Computed values

ωB97X-D3(BJ) predicts that the pre-reaction complex of the gas-phase ligand exchange WH2F4 + BH3 → WH3F3 + BH2F (spin-zero state) has a scissile W–F bond distance of 1.83 Å, a W-F Mayer bond order (bond broken by the reaction) of 1.12, a scissile B–H bond distance of 1.30 Å, a B-H Mayer bond order (bond broken by the reaction) of 0.51, a W–H distance (bond formed in the reaction) of 1.88 Å and a W-H Mayer bond order (bond formed by the reaction) of 0.43.